optB88-vdW predicts that a nanosheet of monoclinic W2Mo3S2Se8 [Cm, monoclinic] (2 layers) has a CBM depth below vacuum of 4.29 eV.
r2SCAN+D4 predicts that tetragonal AuCuIn4(1 0 1) [P4/mmm, tetragonal] (14.8 Å film) has a WF of 4.13 eV.
r²SCAN gives CoCuAl [F-43m] a density of states within about 0.4 eV of the Fermi energy of 1.067 states/eV per atom.
GGA-PBEsol gives the neutral V_Sn defect (site 2 of 2) in tetragonal Mg4GaSn3 [P4/mmm, tetragonal] (32-atom cell) (remark: doubtful) a density of states within about 0.4 eV of the Fermi energy of 0.423 states/eV per atom.
WC predicts that the neutral Rh_Si defect in rhombohedral Zr2Rh3Si [R-3m, rhombohedral] (24-atom cell, from the pure elements) (remark: doubtful: it includes the strain energy of another functional's geometry) has an E_f of 1.81 eV.
r2SCAN+SOC predicts that the (100) surface of La2Zn2In [P4/mbm] (7.2 Å film) has a WF of 2.66 eV.
SG4 gives orthorhombic Sc4NiPt3Pd4Zn2Cd2 [Fmm2, orthorhombic] (remark: doubtful: it includes the strain energy of another functional's geometry) a mixing energy relative to Sc2Pt2Pd2ZnCd and Sc2Ni2Pd2ZnCd in the P-4m2 structure of 2.455 meV/atom.
HSE gives tetragonal ScPtAg [P4/nmm, tetragonal] a calculated VBM–CBM gap of 0.00 eV.
HSE gives rhombohedral K2TlAsCl6 [R3, rhombohedral] a calculated largest Eg near the Fermi energy of 2.944 eV and a calculated energy separation between the highest filled and lowest empty states of 2.944 eV.
PBEsol+DMFT gives Ba2LaRuO6 [P-1] (remark: not the ground state) a long-time d-shell moment in the paramagnet (maximum over sites) of 2.399 μB and a maximum instantaneous local moment of a d shell of 2.710 μB.
GGA-PBEsol predicts that CsRbMgMnF6 [Pmmm] (remark: doubtful) has a me* of 3.79 m₀.
PET-OMat-S (machine-learned potential) predicts that hexagonal Sc3Zr3MnSb2 [P-62m, hexagonal] has a GH of 37.34 GPa, a VRH Young's modulus of 97.52 GPa, a C11 of 137.8 GPa, a C12 of 63.86 GPa, a C13 of 67.77 GPa and a C33 of 93.53 GPa.
vdW-DF-cx predicts that a neutral Al vacancy (site 1 of 2) in ScInAlN3 [P3m1] (36-atom cell, from the pure elements) (remark: doubtful: it includes the strain energy of another functional's geometry) has an E_f of 8.83 eV.
HSEsol gives the (11-20) surface of ZnSe [R3m] (6.0 Å film) an ionization potential of 6.50 eV. Measurements on ZnSe (F-43m) find an ionisation energy of 6.7 eV (sum of band gap and electron affinity).
r2SCAN+SOC predicts that the Bi_As defect in tetragonal Cu3AsTe4 [I-42m, tetragonal] (1 in 4) has a density of states within about 0.4 eV of the Fermi energy of 0.403 states/eV per atom.
GGA-PBEsol predicts that güggenite (MgCu2O3) has a density of states within about 0.4 eV of the Fermi energy of 0.365 states/eV per atom.